Simulation summary

α-cristobalite SiO2(101) terminated by 4.9 non-geminal single silanol groups per nm², reaction O-AlMeCl* + H2O + H2O → O-AlCl(OH)* + CH4 + H2O (co-reactant's ligand exchange; following O-H* + AlMe2Cl → O-AlMeCl* + CH4; the grafted Al is bonded to one O and one OH of the surface), 1.63 nm² slab cell by r²SCAN+rVV10 (remark: not checked against measurements) → E_ads of both co-adsorbed molecules before reaction (negative if bound) -1.76 eV, E(separated products) − E(separated reactants) -0.76 eV, reaction energy from separated reactants to separated products, best site found -1.62 eV, energy change from separated reactants to products still adsorbed on the surface -2.51 eV, E_des (both gaseous products together) 1.75 eV
Si(111), with one H on each top Si atom, etch step (*Si)2SiF2 + HF(g) + H2O(g) → (*Si)SiF3 + *SiH + H2O(g) (HF breaking the Si-Si back bond, with H2O as the proton's relay; once the site has reacted with 1 HF), 1.15 nm² cell by RPBE//r²SCAN+rVV10 (remark: not checked against measurements) → pre-reaction coadsorption energy of both molecules, negative when bound -0.27 eV, energy of reaction between the separated reactants and the separated products -0.74 eV, reaction energy with products still adsorbed, relative to the separated reactants -0.59 eV, E_des of the gaseous product -0.15 eV